{"compound": "tetragonal InLiO", "space_group": "#123", "system": "(110) facet, slab thickness = 6.4 Å", "method": "MACE-MPA-0 (machine-learned potential)", "surface formation energy [J m⁻²]": 0.59}
{"compound": "Ca2N", "space_group": "R-3m", "system": "(11-20) surface, 5.3 Å film", "method": "PET-OMAD-S (machine-learned potential)", "surface formation energy [J m⁻²]": 0.78}
{"compound": "Ga3PAsSb", "space_group": "Cm", "system": "(010) surface, 8.2 Å film", "method": "PBE+D3(BJ)", "remark": "doubtful: it includes the strain energy of another functional's geometry", "surface formation energy [J m⁻²]": 0.76}
{"compound": "orthorhombic InAlP₂", "space_group": "#26", "system": "(010) facet, slab thickness = 13.8 Å", "method": "PBEsol", "surface formation energy [J m⁻²]": 0.67}
{"compound": "tetragonal NbZrCN", "space_group": "#123", "system": "(110) facet, slab thickness = 4.5 Å", "method": "LDA", "remark": "doubtful: it includes the strain energy of another functional's geometry", "surface formation energy [J m⁻²]": 1.85}
{"compound": "orthorhombic GeZrO₄", "space_group": "#65", "system": "(100) facet, slab thickness = 9.9 Å", "method": "PBEsol", "remark": "doubtful: it includes the strain energy of another functional's geometry", "surface formation energy [J m⁻²]": 1.01}
{"compound": "tetragonal Ga₄AlP₅", "space_group": "#119", "system": "(100) facet, slab thickness = 7.7 Å", "method": "PBE+D3(BJ)", "remark": "doubtful: it includes the strain energy of another functional's geometry", "surface formation energy [J m⁻²]": 1.06}
{"compound": "hexagonal PtPb", "space_group": "#194", "system": "(10-10) facet, slab thickness = 15.2 Å", "method": "PET-MAD-S 1.6 (machine-learned potential)", "surface formation energy [J m⁻²]": 0.71}